DFT results

Calculations on tetragonal LaYCuZn (P4mm) with WC yield a ΔH_f of -0.24 eV per atom.

With PBEsol+DMFT, we obtain for orthorhombic Ta5Ru3 (Cmmm) a largest local d moment surviving at long times in the paramagnet of 0.101 μ_B, a maximum instantaneous local moment of a d shell of 1.502 μ_B and a ratio of the quasiparticle effective mass to the band mass of 1.083.

With PET-MAD-S 1.6+D3(BJ) (machine-learned potential), we obtain for LuIn2Ga2N5 (Imm2) a G_Hill of 60.80 GPa, a Young's modulus E in the Hill approximation of 161.2 GPa, an isotropic Poisson ratio (VRH) of 0.326, a longitudinal sound velocity v_l (polycrystalline) of 5.649 km/s, a S-wave velocity of the polycrystalline material of 2.871 km/s and an elastic Debye temperature θ_D of 399.1 K.

With PBEsol+DMFT, we obtain for NiSnF6 (R-3) (-1% uniaxial strain along [0001]) a largest local d moment surviving at long times in the paramagnet of 1.930 μ_B and a maximum instantaneous local moment of a d shell of 1.948 μ_B.

Calculations on orthorhombic WMoGe2Si2 (Amm2) with r2SCAN+SOC yield a ΔH_f of -0.15 eV per atom.

With DFT (PBEsol), we obtain for orthorhombic RuCoAl (Cmcm) (biaxially strained by +1.6% in the (001) plane) (remark: without LO-TO splitting) a highest optical phonon frequency at Γ of 417 1/cm.

With r2SCAN-L, we obtain for monoclinic In2SbGaAlAs5 (Cm) a volume per atom of 27.0 Å³/atom.

With PET-OMat-S (machine-learned potential), we obtain for tetragonal K2CaMgAs2 (P-4m2) a G_Hill of 14.54 GPa, a Young's modulus E in the Hill approximation of 36.30 GPa, an elastic stiffness c11 of 51.06 GPa, an elastic stiffness c12 of 9.04 GPa, an elastic stiffness c13 of 14.46 GPa and an elastic stiffness c33 of 39.16 GPa.

Calculations on tetragonal HfNbIn (I4mm) with r2SCAN+SOC yield a ΔH_f of -0.09 eV per atom.

Calculations on monoclinic ordered CdSe0.25Te0.75 (Pm) with HSE06 hybrid DFT yield a shortest bond length from Te to its first coordination sphere of 2.814 angstrom and a largest Te–ligand distance in the first coordination shell of 2.861 angstrom.

Calculations on cubic MgScCu2 (Fm-3m) with DFT (PBEsol) (remark: without LO-TO splitting) yield a highest optical phonon frequency at Γ of 278 1/cm.

With WC, we obtain for tetragonal HfRu2P2 (I4/mmm) a D(E) averaged from about 0.2 eV below to about 0.2 eV above E_F of 0.345 states/eV per atom.

With DFT (PBEsol), we obtain for monoclinic K2CaHfS4 (P2/m) a volume per atom of 23.8 Å³/atom.

With DFT (PBEsol), we obtain for cubic Co2MnSb (Fm-3m) (same cell size and shape as Co2MnGa) a D(E) averaged from about 0.2 eV below to about 0.2 eV above E_F of 1.010 states/eV per atom, an average electron speed at the Fermi level of 2.323 10⁵ m/s, a spin polarization near E_F of -56.67 % and a highest spin moment of any atom of 3.139 μ_B.

With DFT (PBEsol), we obtain for tetragonal ordered TaW0.5Mo0.5 (P4mm) a bulk elastic modulus of 253 GPa.

With r2SCAN+D3(BJ)+SOC, we obtain for hexagonal WTaRu6 (P-6m2) a volume per atom of 14.1 Å³/atom.

Calculations on trigonal Mn3Co4Ge2 (P-3m1) with r2SCAN meta-GGA yield a magnetic moment per atom of 1.65 μ_B/atom.

With HSE06 hybrid DFT, we obtain for tetragonal GeTa2C2Sn (I-4m2) a ΔH_f of 0.72 eV per atom.

Calculations on rhombohedral YGaN2 (R3m) with rev-vdW-DF2 (remark: doubtful: it includes the strain energy of another functional's geometry) yield a ΔH_f of -0.97 eV per atom.

Calculations on In3GaN4 (Cm) with r2SCAN meta-GGA yield an average distance d_avg from In to the 4 nearest atoms of 2.152 angstrom and an average distance d_avg from Ga to the 4 nearest atoms of 2.007 angstrom.

Calculations on tetragonal ordered Ta1.75Nb0.25Pt (I4mm) with r2SCAN meta-GGA yield a calculated band-gap energy of 0.00 eV.

With DFT (PBEsol), we obtain for tetragonal ordered Ge0.25Si0.75 (I-42d) (under uniaxial strain of +3% in the [100] direction) a volume per atom of 20.9 Å³/atom.

Calculations on Mg4CdZnO6 (P2/m) with PET-MAD-S 1.6 (machine-learned potential) (remark: without LO-TO splitting) yield a highest optical phonon frequency at Γ of 623 1/cm.

With MACE-MPA-0 (machine-learned potential), we obtain for hexagonal Zr3W3Ge2Si (P-62m) a G_Hill of 91.57 GPa, a Young's modulus E in the Hill approximation of 235.5 GPa, an elastic stiffness c11 of 293.2 GPa, an elastic stiffness c12 of 130.0 GPa, an elastic stiffness c13 of 123.9 GPa and an elastic stiffness c33 of 307.0 GPa.